compound  symmetry  system  method  remark  result
bare Ni(111) surface  -  Mo atom (in ClMoO2; bonded to 2 O and Cl, and to Ni of the surface) of reacted MoO2Cl2 (split into ClMoO2 (on Ni) and Cl (on Ni)), 1.20 nm⁻² coverage  RPBE ΔSCF on r²SCAN+rVV10 geometries  not checked against measurements; other products may be lower; less sure for a transition metal in a compound  core-level Mo 3d5/2 binding-energy shift (relative to Mo bonded to 2 O and 2 Cl in gaseous MoO2Cl2, after adding the adsorbate-free surface's work function) -4.95 eV
clean Ru(101̄0) surface after uptake of 6.5 S atoms/nm²  -  cell area 0.92 nm²  r²SCAN+rVV10  r2SCAN+rVV10's magnetism here may be an artefact  mean Bader charge (added S bonded to 3 Ru) -0.45 e; mean S-Ru bond length (added S bonded to 3 Ru) 2.313 Å
β-Si₃N₄(0001) with surface densities of 6.0 nm⁻² for NH₂ and 6.0 nm⁻² for NH  -  band of the rock of CH2 bonded to two C (the higher in wavenumber of 2 such; one mode per cell) at the reacting site after the step Ru(chd)(CO)3 → Ru(chd)(CO)2* + CO (chd = 1,3-cyclohexadiene), simulation cell of 1.5 nm²  r²SCAN+rVV10  such values missed their lab check in r2SCAN+rVV10; the product may have lower forms  harmonic wavenumber 1044 cm-1
Al₂O₃(11̄02) (α phase, clean surface)  -  etch step (*F)2(*O)(*OH)2AlF → the surface without it + AlF3(g) (AlF3 leaving; once the site has reacted with 3 HF), in-plane cell area of 1.22 nm²  r²SCAN+rVV10  -  highest occupied level of the slab (before the step, relative to vacuum) -6.79 eV; lowest unoccupied level of the slab (before the step, relative to vacuum) -1.97 eV
Ga₇AlAs₈  #216  Ba(Ga) defect, ordered alloy, 24g site, 4 As nearest neighbours at a mean 2.46 Å, elemental reservoirs  rev-vdW-DF2 with HSE06 band edges  not converged with the cell's size; not checked against measurements  formation energy with Fermi level in mid gap 1.29 eV; most stable charge with Fermi level in mid gap -1 e
product complex for the gas-phase silylation reaction TaBr₅ + Si₂Cl₆ → Ta(SiCl₃)Br₄ + SiBrCl₃  -  singlet state  ωB97M-V//ωB97X-D3(BJ)  not checked against measurements  enthalpy at 298 K relative to the separated reactants 0.0 kJ/mol
amorphous Al2O3 on amorphous InGaZnO4  -  O atom (bonded to 3 Al at 1.77 to 1.98 Å; 2.1 Å from the defect's centre; 4.7 Å into the amorphous Al2O3 from the interface) at an O vacancy (charge +2; 4.3 Å into the amorphous Al2O3 from the interface) in a stack  PBEsol ΔSCF on HSE06 geometries  atoms' shifts narrowly missed their lab check; one small model of the interface; includes a wider rearrangement of the stack  core-level O 1s binding-energy shift (relative to the same atom without the defect) 1.24 eV; initial-state part of the O 1s shift (relative to the same atom without the defect) 1.46 eV; final-state (screening) part of the O 1s shift (relative to the same atom without the defect) -0.22 eV
monoclinic ZrO2  P21/c  Ca on Zr's site next to N on O's site, charge +2, spin 1/2, on the O site with 3 Zr at a mean 2.09 Å, about C1 symmetry, nucleus: Zr with 7 O at 2.04 to 2.49 Å, 3.41 Å from the atom with the most spin  r²SCAN on HSE06 geometries  -  quadrupole coupling eQVzz/h of ⁹¹Zr -43.9 MHz; net spin on the atom (in its Voronoi cell) 0.009 electrons
reaction Pt(CH3)3(Cp)* → Pt(CH3)2(Cp)* + CH3* on Pt(111)  -  -  harmonic transition-state theory on r²SCAN+rVV10//rev-vdW-DF2  the same calculation in rev-vdW-DF2 missed its lab check on barriers; an adsorbate's ring lies on the surface, and has nearly left its metal  log10 of the backward rate constant in s⁻¹ (300 °C, per site at unit coverages) -17.8
a Ga vacancy near the interface of Al2SiO5 on GaN(0001)  -  3.5 Å into the GaN from interface 1, the Ga face, (0001), of GaN against Al2SiO5, at a site bonded to 4 N  HSE06  one site in one model; a metastable level; this method missed its lab check  vertical level above valence band of GaN (charge 0 to -1) 2.00 eV; relaxation energy after the vertical transition (charge 0 to -1) 0.47 eV; vertical level above valence band of GaN (charge -1 to 0) 0.88 eV; relaxation energy after the vertical transition (charge -1 to 0) 0.66 eV; mass-weighted displacement ΔQ between the charge states (0/-1) 3.2 amu^½ Å
HfS₂ (P-3m1) with 11.1% of the Hf sites occupied by Re (1.7×10²¹ cm⁻³)  -  layered bulk, neutral dopants in a periodic supercell, undoped r2SCAN+rVV10 lattice parameters, without SOC  HSE06 on r²SCAN+rVV10 geometries  not checked against measurements  calculated mean energy of the minority-spin Re d level in the gap (above the valence band edge) 1.75 eV; calculated bottom of the minority-spin Re d level in the gap (above the valence band edge) 1.72 eV; calculated top of the minority-spin Re d level in the gap (above the valence band edge) 1.77 eV; filling of the minority-spin Re d level in the gap 0.0 %; share on Re of the minority-spin Re d level in the gap 43 %
V_O with 2 N substituting for 2 adjacent O, near the amorphous SiO₂/amorphous InGaZnO₄ interface  -  1.3 Å into the a-InGaZnO₄ from interface 1  HSE06  one site in one model; the defect moves or rebonds away from this site; this method missed its lab check  isotropic N-14 hyperfine coupling of the atom with the most spin (charge state +5) 49.3 MHz
α-quartz SiO2  P3221  Ga on Si's site next to interstitial Li, in its lowest form at each charge  HSE06  the supercell may bias an open shell's anisotropy; not checked against measurements  lowest principal value of the elastic dipole (positive if it expands the crystal) (charge +1, Fermi level at the valence band top) -1.2 eV; middle principal value of the elastic dipole (positive if it expands the crystal) (charge +1, Fermi level at the valence band top) 3.2 eV; highest principal value of the elastic dipole (positive if it expands the crystal) (charge +1, Fermi level at the valence band top) 5.6 eV
HCOOH* → HCO* + OH* on CH₂CHCH₂-precovered Ir(211) (1.8 CH₂CHCH₂/nm²)  -  A = 1.09 nm²  r²SCAN+rVV10//rev-vdW-DF2  not checked against measurements  reaction energy (each species adsorbed separately) -0.82 eV
clean AlN(0001)-2×2 with Al adatoms  -  neutral Sc atom on Al's site, 1.00 nm² cell  ωB97M-V//r²SCAN+rVV10  r2SCAN+rVV10 missed its lab check; its electronic state is in doubt  segregation energy from the fifth atomic layer to the top atomic layer (a site that bears an adatom) (negative if favourable) -0.37 eV
bare Cu2O(111)  -  Mo atom (bonded to 6 C, and to 2 Cu of the surface) of intact adsorbed Mo(CO)6, coverage 0.81 per nm²  r²SCAN on r²SCAN+rVV10 geometries  another termination may be more stable; the surface is metastable, as it has a lower form; partly dissociated, with a bond stretched by over 18%; includes a rearrangement of the slab; a bond of the surface opens; less sure, as electrons probably drifted into a level that the hole pulls down  Bader charge of Mo (with the core hole, counting its charge) 1.03 e; adsorbate's gain of Bader electrons with the core hole (which overstates the charge transfer) 0.45
bulk solid phase of MgCl₂  R-3m  etch reaction MgCl2(s) + 2 CH3COOH(g) → Mg(CH3COO)2(g) + 2 HCl(g)  r²SCAN+rVV10  -  overall reaction energy per atom removed 2.19 eV
silicon  -  nearest-neighbor Bi(Si)–Nᵢ pair, net spin moment: 0 μB for charge +2, 1 μB for charge +1  HSE06  such barriers missed their lab check, and real ones can be far lower  classical capture barrier from the configuration-coordinate curves (hole capture at charge +1) 0.00 eV; Marcus capture barrier (hole capture at charge +1) 0.00 eV
hydroxylated wz-ZnO(0001) (5.6 μ-OH nm⁻²)  -  surface Zn atom (bonded to 4 O, and to N of the adsorbate; 1.1 Å below the adsorbate-free surface's top heavy atom) beside the adsorbed product of the step O-H* + Sn(iPr)(NMe2)3 → O-Sn(iPr)(NMe2)2* + HNMe2, 0.92 nm⁻² coverage  r²SCAN ΔSCF on r²SCAN+rVV10 geometries  its lab check passed, but had no case like this; the slab has an unscreened polarization field; the slab's own field lowers the top's lines by roughly 0.2 eV against the substrate's; the product may have lower forms  core-level Zn 2p3/2 binding-energy shift (relative to the substrate's own line) -0.09 eV; initial-state part of the Zn 2p3/2 shift (relative to the substrate's own line) -0.17 eV
diffusion of the interstitial F along the (110) twin boundary in MnP-type NiSi  -  -  PBEsol  not checked against measurements; some host atoms leave their sites in the lowest form  segregation energy from the same defect in bulk NiSi (negative if bound) -0.92 eV
β-gallium oxide  -  Sb(Ga) defect, charge +1, spin 1/2, on the Ga site with 6 O at a mean 2.00 Å, about Cs symmetry, nucleus: O with 3 Ga at 1.89 to 2.15 Å and 1 Sb at 2.09 Å, 2.09 Å from the atom with the most spin  HSE06  this charge is never the stable one; the sign means little, as η is near 1  quadrupole coupling eQVzz/h of ¹⁷O 2.18 MHz; field-gradient asymmetry η 0.92
α-quartz germanium dioxide  #152  nearest-neighbor v(O)–Hᵢ pair, charge +1, C1 symmetry, local vibrational mode: the highest of 4, mainly a stretch of O-H  HSE06 at r²SCAN's lattice  rough, as the stretch pulls hard on its neighbours  harmonic wavenumber 3299 cm-1
amorphous In-Ga mixed oxide with a molar In-to-Ga ratio of 1:5  -  O atom (neighbours Ga at 1.83 Å (which has 4 O), Ga at 1.89 Å (5 O), In at 2.14 Å (5 O)), undefected host, quenched structure no. 4  LAK ΔSCF on r²SCAN geometries  not checked against measurements; a learned potential made the glass  core-level O 1s binding-energy shift (relative to its element's mean in the defect-free film) -0.09 eV
slab of Ge(111) whose top-layer atoms are each capped with one H  -  etch step (*Ge)GeBr3 + H2O(g) → *GeH + GeBr3(OH)(g) (H2O breaking the last Ge-Ge back bond), in-plane cell area of 1.25 nm²  transition-state theory on r²SCAN+rVV10  this method missed its lab check on barriers; a barrierless path may exist; a lower path may exist  log10 of the rate of crossing the barrier in s⁻¹ (from the gas at 1 Torr, per free site, 25 °C) -30.7; log10 of the rate of crossing the barrier in s⁻¹ (from the gas at 1 Torr, per free site, 250 °C) -16.5; log10 of the rate of crossing the barrier in s⁻¹ (from the gas at 1 Torr, per free site, 600 °C) -8.8; log10 of the rate constant of crossing the barrier in s⁻¹ (from the adsorbed state, 25 °C) -26.0; log10 of the rate constant of crossing the barrier in s⁻¹ (from the adsorbed state, 250 °C) -10.3; log10 of the rate constant of crossing the barrier in s⁻¹ (from the adsorbed state, 600 °C) -2.0